DFT results

Al$_5$N$_2$PAs$_2$ (R3m, No. 160), R3m-ordered, unlike-pair fraction 30% by DFT-PBEsol -> formation energy -0.5 eV/atom
BaSrTl4Se4 (P2/m) by rVV10 -> formation energy -1.1 eV/atom
tantalum monoxide (TaO) (I$\bar{4}$m2, No. 119) by rSCAN (remark: doubtful: it includes the strain energy of another functional's geometry) -> formation energy -1.5 eV/atom
BiAlF6 (R-3) by DFT (LDA) -> formation energy -3.2 eV/atom
Ga$_2$CuHf (Cmcm, No. 63) by r2SCAN+SOC -> formation energy -0.4 eV/atom
Al$_3$PtRu$_2$ (P4/mmm, No. 123) by mBEEF -> formation energy -1.0 eV/atom
Mo$_4$W$_4$Ta (I4/mmm, No. 139) by hybrid DFT (HSE06) -> formation energy -0.1 eV/atom
Ga$_3$CoSc$_4$ (Pmm2, No. 25) by DFT-PBEsol -> formation energy -0.6 eV/atom
SnMg$_2$S$_4$ (Cmc2$_1$, No. 36) by rSCAN (remark: doubtful: it includes the strain energy of another functional's geometry) -> formation energy -1.1 eV/atom
W2MoO6 (P-31m) by MS-PBEl (remark: doubtful: it includes the strain energy of another functional's geometry) -> formation energy -1.6 eV/atom
zirconium diselenide (ZrSe$_2$) (R$\bar{3}$m, No. 166) by DFT (LDA) -> formation energy -1.3 eV/atom
GaAl$_3$CoRuSc$_3$ (Pm, No. 6), Pm-ordered, unlike-pair fraction 67% by DFT (r2SCAN) -> formation energy -0.6 eV/atom
PbHg$_2$SiAs$_4$ (I$\bar{4}$2m, No. 121) by PET-OMat-S (machine-learned potential) -> formation energy 0.1 eV/atom
Sn$_2$Pd$_4$MgSr (R$\bar{3}$m, No. 166) by OFR2 (remark: doubtful: it includes the strain energy of another functional's geometry) -> formation energy -0.6 eV/atom
Sn$_4$Cu$_2$Ag (C2/m, No. 12) by r2SCAN+SOC (remark: doubtful: it includes the strain energy of another functional's geometry) -> formation energy 0.1 eV/atom
CdCoRhTi (F$\bar{4}$3m, No. 216) by hybrid DFT (HSE06) -> formation energy -0.2 eV/atom
manganese carbodiimide (MnCN$_2$) (P6$_3$/mmc, No. 194) by DFT (LDA) (remark: not the ground state; doubtful: it includes the strain energy of another functional's geometry) -> formation energy 0.0 eV/atom
Al$_{10}$In$_2$AsP$_7$Sb$_4$ (Cm, No. 8) by SCAN (remark: doubtful: it includes the strain energy of another functional's geometry) -> formation energy -0.4 eV/atom
RuCs$_2$F$_6$ (P$\bar{3}$m1, No. 164) by DFT (LDA) (remark: doubtful: it includes the strain energy of another functional's geometry) -> formation energy -2.5 eV/atom
ScY$_3$S$_4$ (Pm$\bar{3}$m, No. 221) by AM05 (remark: doubtful: it includes the strain energy of another functional's geometry) -> formation energy -2.0 eV/atom
AlFe$_2$Ge (I4/mmm, No. 139) by DFT-PBEsol -> formation energy -0.3 eV/atom
V7Co (I4/mmm) by hybrid DFT (HSE06) -> formation energy 0.0 eV/atom
TiMoWO9 (P4mm) by DFT-PBEsol -> formation energy -1.9 eV/atom
SrB$_2$Te$_4$ (I422, No. 97) by DFT (r2SCAN) (remark: doubtful: it includes the strain energy of another functional's geometry) -> formation energy -0.4 eV/atom